{"compound": "InZrSi2", "space_group": "P4/mmm, No. 123", "system": "on the lattice of ZrInAl2", "method": "optB88-vdW", "density of states within about 0.2 eV of the Fermi level [states/eV per atom]": 0.544}
{"compound": "Ag7Cu", "space_group": "Fm-3m", "system": "on the lattice of Pt7Cu", "method": "r²SCAN", "density of states within about 0.2 eV of the Fermi level [states/eV per atom]": 0.259}
{"compound": "LiRh2Ti", "space_group": "P4/mmm, No. 123", "method": "r²SCAN", "density of states within about 0.2 eV of the Fermi level [states/eV per atom]": 0.399, "mean Fermi velocity [10⁵ m/s]": 5.907, "Drude plasma energy (mean over directions) [eV]": 5.651, "Drude plasma energy (in the basal plane) [eV]": 5.621, "Drude plasma energy (along c) [eV]": 5.712, "resistivity times mean free path, ρλ (mean over directions) [10⁻¹⁶ Ω m²]": 10.48}
{"compound": "PdOsAs", "space_group": "F-43m, No. 216", "method": "r²SCAN", "density of states within about 0.2 eV of the Fermi level [states/eV per atom]": 0.404, "mean Fermi velocity [10⁵ m/s]": 7.673}
{"compound": "TaZrHf2N4", "space_group": "P3m1, No. 156", "method": "GGA-PBEsol", "density of states within about 0.2 eV of the Fermi level [states/eV per atom]": 0.339, "shear modulus (Hill average) [GPa]": 170.9, "Young's modulus (Hill average) [GPa]": 429.5, "elastic constant C11 [GPa]": 552.8, "elastic constant C12 [GPa]": 156.9, "elastic constant C13 [GPa]": 166.4}
{"compound": "La2CoSn", "space_group": "R3m", "system": "+0.8% biaxial strain in the (11-20) plane", "method": "GGA-PBEsol", "density of states within about 0.2 eV of the Fermi level [states/eV per atom]": 0.910, "mean Fermi velocity [10⁵ m/s]": 2.423, "energy relative to the unstrained cell [meV/atom]": 0.650, "mean in-plane stress, positive in tension [GPa]": 0.534}
{"compound": "ZrHfN2", "space_group": "P-3m1, No. 164", "method": "r²SCAN", "density of states within about 0.2 eV of the Fermi level [states/eV per atom]": 0.263}
{"compound": "TiZrBSe", "space_group": "P-6m2, No. 187", "system": "on the lattice of ZrTiCSe", "method": "LDA", "density of states within about 0.2 eV of the Fermi level [states/eV per atom]": 0.511}
{"compound": "LaAl", "space_group": "Pm-3m, No. 221", "system": "on the lattice of MgLa", "method": "r²SCAN+D3(BJ)", "density of states within about 0.2 eV of the Fermi level [states/eV per atom]": 0.372, "mean Fermi velocity [10⁵ m/s]": 5.156, "Drude plasma energy (mean over directions) [eV]": 3.118, "resistivity times mean free path, ρλ (mean over directions) [10⁻¹⁶ Ω m²]": 33.65}
{"compound": "Zn2NiAg", "space_group": "P4/mmm, No. 123", "method": "vdW-DF-cx", "density of states within about 0.2 eV of the Fermi level [states/eV per atom]": 0.445, "mean Fermi velocity [10⁵ m/s]": 6.515}
{"compound": "Zn3Au4Zr", "space_group": "P4/mmm, No. 123", "method": "GGA-PBEsol", "density of states within about 0.2 eV of the Fermi level [states/eV per atom]": 0.491, "shear modulus (Hill average) [GPa]": 26.08, "Young's modulus (Hill average) [GPa]": 73.67, "elastic constant C11 [GPa]": 187.2, "elastic constant C12 [GPa]": 91.27, "elastic constant C13 [GPa]": 138.4}
{"compound": "AuNiTe", "space_group": "F-43m, No. 216", "system": "on the lattice of NiCuTe", "method": "r²SCAN", "density of states within about 0.2 eV of the Fermi level [states/eV per atom]": 0.386, "mean Fermi velocity [10⁵ m/s]": 7.951, "largest spin moment on one atom [μB]": 0.000}
{"compound": "AgLa3", "space_group": "P4/mmm, No. 123", "system": "on the lattice of La3Cu", "method": "r²SCAN", "density of states within about 0.2 eV of the Fermi level [states/eV per atom]": 1.218, "mean Fermi velocity [10⁵ m/s]": 3.620, "Drude plasma energy (mean over directions) [eV]": 4.677, "Drude plasma energy (in the basal plane) [eV]": 4.899, "Drude plasma energy (along c) [eV]": 4.199, "resistivity times mean free path, ρλ (mean over directions) [10⁻¹⁶ Ω m²]": 11.17}
{"compound": "AlZn2Sc", "space_group": "P4/mmm, No. 123", "system": "on the lattice of ScZn2Ga", "method": "LDA", "density of states within about 0.2 eV of the Fermi level [states/eV per atom]": 0.606, "mean Fermi velocity [10⁵ m/s]": 5.317}
{"compound": "Zr2NbAu", "space_group": "P4/mmm", "method": "SCAN", "density of states within about 0.2 eV of the Fermi level [states/eV per atom]": 1.000, "mean Fermi velocity [10⁵ m/s]": 3.918}
{"compound": "GaW2C", "space_group": "R3m, No. 160", "system": "-1.2% biaxial strain in the (0001) plane", "method": "HSE06", "density of states within about 0.2 eV of the Fermi level [states/eV per atom]": 0.461, "mean Fermi velocity [10⁵ m/s]": 5.352, "energy relative to the unstrained cell [meV/atom]": 3.482, "mean in-plane stress, positive in tension [GPa]": -3.109}
{"compound": "GaZnAl4", "space_group": "P4/mmm, No. 123", "system": "on the lattice of Mg4ZnGa", "method": "HSE06", "density of states within about 0.2 eV of the Fermi level [states/eV per atom]": 0.419}
{"compound": "AgCaAs", "space_group": "I4/mmm, No. 139", "method": "OFR2", "density of states within about 0.2 eV of the Fermi level [states/eV per atom]": 0.427}
{"compound": "Mg2Ni", "space_group": "I4/mcm", "method": "N12-SX", "remark": "doubtful", "density of states within about 0.2 eV of the Fermi level [states/eV per atom]": 0.209}
{"compound": "HfMoS2Te2", "space_group": "P-3m1", "method": "HSE06", "density of states within about 0.2 eV of the Fermi level [states/eV per atom]": 0.349, "spin polarisation near the Fermi level [%]": 77.71, "largest spin moment on one atom [μB]": 2.037}
{"compound": "AlB2-type calcium disilicide", "space_group": "P6/mmm, No. 191", "system": "at 5 GPa", "method": "LDA", "density of states within about 0.2 eV of the Fermi level [states/eV per atom]": 0.464, "mean Fermi velocity [10⁵ m/s]": 6.309}
{"compound": "InPt2Mg", "space_group": "I4/mmm, No. 139", "system": "-3% biaxial strain in the (001) plane", "method": "LDA", "density of states within about 0.2 eV of the Fermi level [states/eV per atom]": 0.215, "mean Fermi velocity [10⁵ m/s]": 11.40, "energy relative to the unstrained cell [meV/atom]": 24.14, "mean in-plane stress, positive in tension [GPa]": -8.522}
{"compound": "Sn3SiGe4", "space_group": "Pmm2, No. 25", "system": "at 3 GPa", "method": "GGA-PBEsol", "density of states within about 0.2 eV of the Fermi level [states/eV per atom]": 0.072}
{"compound": "CuFeSr2O6", "space_group": "R-3, No. 148", "system": "on the lattice of Sr2FeAuO6", "method": "AM05", "density of states within about 0.2 eV of the Fermi level [states/eV per atom]": 0.657, "spin polarisation near the Fermi level [%]": -45.63, "largest spin moment on one atom [μB]": 2.463}